First-principles data

Crystal  Case  Functional  Remark  Result
isolated B⁰–Rb⁰ atom pair  lowest potential curve found, separated-atom asymptote set to zero  scalar-relativistic Hartree-Fock  not checked against measurements  E_int at R = 0.4 Å 815.1 eV; E_int at R = 0.45 Å 593.7 eV; E_int at R = 0.5 Å 443.0 eV; E_int at R = 0.6 Å 264.4 eV; E_int at R = 0.7 Å 168.9 eV; E_int at R = 0.8 Å 110.8 eV
zinc blende BN  Ni at an interstitial site (Ni(i)), at the chemical-potential limit giving the lowest formation energy, Δμ(Ni) = 0 eV (elemental reference)  r²SCAN with HSE06 band edges  a lower state may be missing; not checked against measurements  formation energy at the VBM for charge state +1 10.43 eV; formation energy at the VBM for charge state 0 12.45 eV; formation energy at the VBM for charge state -1 18.47 eV; formation energy at the VBM for charge state -2 23.73 eV; energy of defect formation with the Fermi level at the gap centre 12.45 eV